Computed values

CuAu3(111) surface [No. 221], 6.9-Å-thick slab
functional: r²SCAN
remark: doubtful: it includes the strain energy of another functional's geometry
γ_surf: 0.92 J m-2

Co4HfZrSi3Ge [No. 38]
functional: DFT-LDA
electronic density of states near the Fermi level (within about 0.4 eV): 0.584 states/eV per atom
ΔH_mix relative to Co4HfZrSi4 (Cmmm) and Co4HfZrGe4 (Cmmm): 1.790 meV per atom

Cs6BiSb [P4/mmm]
functional: PET-OMAD-S+D3(BJ) (machine-learned potential)
ΔH_mix relative to Cs3Sb (Fm-3m) and Cs3Bi (Fm-3m): -1.572 meV per atom

hexagonal hafnium diboride
functional: PET-OMAD-S (machine-learned potential)
single-crystal elastic constant C44: 221.1 GPa
νH: 0.148
isotropic aggregate VP: 6.656 km/s
polycrystalline transverse sound velocity: 4.279 km/s
Debye temperature derived from elastic moduli: 654.6 K
experimental value: Poisson's ratio = 0.118, Debye temperature = 499 K (calorimetric, low-temperature heat capacity)

HfNbNO3(100) surface [No. 4], 5.0-Å-thick slab
functional: GGA-PBEsol
CBM depth below vacuum: 4.68 eV

Cs2LiGaH4F2 [C2/m], Ti substituting for Ga, 1 in 4
functional: GGA-PBEsol
total spin magnetic moment of the cell: 1 μB
largest on-site spin moment: 0.547 μB

sodium ferrite [No. 166]
functional: r²SCAN
largest on-site spin moment: 3.858 μB
experimental value: NaFeO2 (β, Pna21): ordered moment = 4.2 μB (for Fe, 290 K)

PtNiSi2 [No. 31]
functional: GGA-PBEsol
remark: doubtful: it includes the strain energy of another functional's geometry
formation energy per atom: -0.63 eV atom⁻¹

Co9Pd5 [No. 156]
functional: EAM (force field)
G_VRH: 57.11 GPa
E_VRH: 154.8 GPa
single-crystal elastic constant C11: 265.3 GPa
single-crystal elastic constant C12: 158.4 GPa
single-crystal elastic constant C13: 120.8 GPa
single-crystal elastic constant C33: 272.6 GPa

LaCu2Ge2(100) surface [No. 139], 4.2-Å-thick slab
functional: GGA-PBEsol
work function: 3.96 eV

Si2CGe [No. 186], neutral Ge antisite on the C site (GeC), 32 atoms per supercell
functional: GFN1-xTB (tight binding)
electronic density of states near the Fermi level (within about 0.4 eV): 0.149 states/eV per atom

InBP2 [R3m], (11-20) surface, 5.5 Å film
functional: RPBE
work function: 3.93 eV